Simulation summary

| Formula | Symmetry | measured | Theory | Result |
|---|---|---|---|---|
| Ba6N3H2Cl | P-3m1 | - | r2SCAN+rVV10 | ab-plane hole mass 2.1 m_0; m<sub>h</sub>* (∥ c) 3.2 m_0 |
| CuO<sub>7</sub>P<sub>2</sub>Zn | P2<sub>1</sub>/c, No. 14 | - | r2SCAN+U | 3d-projected electron count per Cu site in the occupied bands 9.2; copper 3d band centre (filled states only, valence band top at zero) -3.13 eV; 3d-projected electron count per Zn site in the occupied bands 10; zinc 3d band centre (filled states only, valence band top at zero) -3.84 eV; 3p-projected electron count per P site in the occupied bands 1.1; phosphorus 3p band centre (filled states only, valence band top at zero) -5.66 eV |
| (VO)<sub>3</sub>(AsO<sub>4</sub>)<sub>2</sub>·2H<sub>2</sub>O | P-1, No. 2 | - | r2SCAN+U shifted to the HSE06 gap | principal refractive index at 589 nm (50° from a) 1.88; refractive index n for 589 nm light polarised at 39° to the c axis 2.02; 589 nm refractive index along an indicatrix axis inclined at 28° to b 2.16 |
| GaPd<sub>5</sub> | Cmmm, No. 65 | - | DFT-r2SCAN | first-neighbor distance r(Pd–Ga) 2.68 angstrom; d<sub>NN</sub>(Pd–Pd) 2.70 angstrom |
| AuCRuSc<sub>2</sub> | P4/mmm, No. 123 | - | DFT-r2SCAN | ρλ along the worst axis 17.6 ×10⁻¹⁶ Ω m² |
| Cs<sub>2</sub>Ni(SO<sub>4</sub>)<sub>2</sub>·6H<sub>2</sub>O | P2<sub>1</sub>/c, No. 14 | refractive index 1.5087 (at 589 nm, least principal value, 298 K) | r2SCAN+U shifted to the HSE06 gap | principal refractive index at 589 nm (30° from a) 1.53; n<sub>b</sub>(589 nm) 1.53; refractive index n for 589 nm light polarised at 13° to the c axis 1.54 |
| C<sub>4</sub>Mn<sub>3</sub>O<sub>12</sub>Sr | R32, No. 155 | - | r2SCAN+U | conduction-band effective mass parallel to the ab plane 1.4 m_0; conduction-band effective mass along c 3.0 m_0 |
| EuI<sub>3</sub>O<sub>9</sub> | P2<sub>1</sub>/c, No. 14 | - | DFT-r2SCAN | average QTAIM charge of Eu 2.23 e; average QTAIM charge of I 2.72 e; average QTAIM charge of O -1.15 e |
| BaGe<sub>2</sub>Te<sub>4</sub> | I4/m, No. 87 | - | r2SCAN+rVV10 | colour parameter L* 66; CIELAB a* (+ red, − green) -3; b* -3; C*<sub>ab</sub> 5 |
| K3TlCl6 | P21/c | - | r2SCAN+rVV10 | volume per atom 29 Å³/atom |
| α-CrI<sub>6</sub>Tl<sub>4</sub> | - | - | DFT-HSE06 | computed band gap E<sub>g</sub> 2.0 eV |
| As<sub>2</sub>Ni<sub>7</sub>V | I4/mmm, No. 139 | - | DFT-r2SCAN | incompressibility 185 GPa |